Computed values

ordered Zr2Sn0.75Ge0.25 in I4mm, #107 by GGA-PBEsol → bulk elastic modulus 112 GPa
K2CaIBr3 in Cm, #8 by GGA-PBEsol (remark: without LO-TO splitting) → highest-frequency Γ mode without LO–TO splitting 201 cm⁻¹
tetragonal germanium monoarsenide by r2SCAN+rVV10 → electronic density of states near the Fermi level (within about 0.2 eV) 0.225 states/eV per atom, avg. Fermi velocity vF 14.64 10⁵ m/s, Drude plasma energy ħω_p averaged over directions 8.005 eV, in-plane Drude plasma frequency 9.582 eV, intraband plasma frequency ωp (E ∥ c) 2.933 eV, ρ × λ (directional average) 11.74 10⁻¹⁶ Ω m²
rubidium lithium sulfide (RbLiS) in P-6m2, #187 by LDA → formation energy -1.3 eV/atom
full-Heusler TaFe2Al, at 4 GPa by LDA → V/N 12 Å^3/atom
Cs2MnF2Cl4 in I4/mmm by rMS-RPBEl → V/N 34 Å^3/atom
CaZr2SeO8 in Cmmm, #65 by MACE-MPA-0 (machine-learned potential) (remark: without LO-TO splitting) → highest-frequency Γ mode without LO–TO splitting 706 cm⁻¹
Zn5S2Se2Te in R3m, #160 by HSE → calculated energy band gap 1.3 eV